First-principles data

Q: What does r2SCAN meta-GGA give for MgZn2BeO4 [I-42m]?
A: The powder SHG coefficient is 1.83 pm/V, the maximum second-order NLO coefficient d for co-polarized fundamental and SH waves is 2.49 pm/V and the Miller coefficient is 0.117 pm/V.

Q: What does r2SCAN+rVV10 and r2SCAN give for K₂AgAs [Cmcm, orthorhombic]?
A: The Frohlich constant for electrons is 1.32, the electron polaron binding energy is 24 meV, the m*_pol (electron) is 0.59 m0, the α_h is 2.49, the binding energy E_pol of a hole polaron is 46 meV and the m* (hole polaron) is 3.3 m0.

Task: estimate the r2SCAN meta-GGA result for Cu₂SnS₃ [Cmc2₁, orthorhombic].
Answer: root-mean-square displacement of Cu along one axis at 0 K 0.054 Å, root-mean-square displacement of Sn along one axis at 0 K 0.039 Å and root-mean-square displacement of S along one axis at 0 K 0.051 Å

Q: What does HSE06 + spin-orbit coupling give for conduction-band electrons in Na₂PtS₂ [Cmc2₁, orthorhombic]?
A: The thermoelectric power (TEP) at 900 K with doping of 1e+18 per cubic centimetre is -725 μV K⁻¹, the thermoelectric power (TEP) at 900 K with doping of 1e+19 per cubic centimetre is -526 μV K⁻¹, the thermoelectric power (TEP) at 900 K with doping of 1e+20 per cubic centimetre is -330 μV K⁻¹ and the thermoelectric power (TEP) at 900 K with doping of 1e+21 per cubic centimetre is -151 μV K⁻¹.

Task: estimate the r2SCAN meta-GGA result for AgMg₂AlS₄ [I4̄2m, tetragonal].
Answer: dω/dP of the highest-frequency phonon 7.9 cm-1/GPa, mode Grüneisen parameter of the highest-frequency phonon 1.16, minimum mode Grüneisen parameter for frequencies at or above 50 cm-1 -1.2 and B 64 GPa

Q: What does r2SCAN+U give for CaMn2SnO6 [R3] (at 300 K)?
A: The phonon thermal conductivity (κ_ph) is 7.5 W m-1 K-1, the lattice thermal conductivity κ_l in the absence of isotopic disorder is 7.5 W m-1 K-1, the phonon thermal conductivity κ_ph in grains of size 100 nm is 4.6 W m-1 K-1, the lattice thermal diffusivity α_L is 2.7 mm²/s, the C_V is 2.77 MJ/(m³ K) and the anharmonic linewidth/frequency (heat-capacity-weighted, %) is 1.7.

Q: What does r2SCAN meta-GGA give for Bi2Al4O9 [Pbam]?
A: The highest polar longitudinal optical phonon frequency is 948 cm^-1.

Q: What does HSE06 + spin-orbit coupling give for positive charge carriers (holes) in ferroelectric CsH₂PO₄ (remark: The holes are so heavy that they may hop rather than move in bands, which the calculation assumes)?
A: The thermoelectric power (TEP) at 900 K with doping of 1e+18 per cubic centimetre is 818 μV K⁻¹, the thermoelectric power (TEP) at 900 K with doping of 1e+19 per cubic centimetre is 619 μV K⁻¹, the thermoelectric power (TEP) at 900 K with doping of 1e+20 per cubic centimetre is 420 μV K⁻¹ and the thermoelectric power (TEP) at 900 K with doping of 1e+21 per cubic centimetre is 219 μV K⁻¹.